formula  case  functional  remark  result
Si(111), with one F on each top Si atom  etch step F2(g) → F (on a further Si) + F (on its neighbour Si and a further Si), with the surface's Si-Si parted (the first reaction of F2 near the Si-Si back bond of (*Si)2SiF2; once the site has reacted with 1 F2), 1.15 nm² cell  rev-vdW-DF2//r²SCAN+rVV10  not checked against measurements; an adsorbed atom starts beneath the surface  adsorption energy before reaction (negative if bound) -0.08 eV; reaction energy (from the separated reactants to the product) -5.34 eV
α-cristobalite SiO2(101) with 4.9 single silanols per nm²  reaction O-TaCl4* + BH3 → O-TaHCl3* + BH2Cl (ligand swap with a co-reactant; following O-H* + TaCl5 → O-TaCl4* + HCl; the grafted Ta is bonded to one O and one OH of the surface), 1.63 nm² cell  RPBE//r²SCAN+rVV10  not checked against measurements  adsorption energy before reaction (negative if bound) -0.45 eV; reaction energy (from the separated reactants to the separated products) -0.13 eV; reaction energy (from the separated reactants to the separated products, at the best site found) -0.04 eV; reaction energy (from the separated reactants to the adsorbed products, before desorption) -0.02 eV; desorption energy of the gaseous product -0.11 eV